RPBE//rev-vdW-DF2 predicts that the dissociation of adsorbed Si2H6 into adsorbed SiH3SiH2 and H on Cl-precovered Ru(0001) (5.9 Cl atoms per nm²) (periodic surface cell of 1.02 square nanometres) (remark: an adsorbate has partly split) has an Ea,rev (from separately adsorbed products) of 0.57 eV.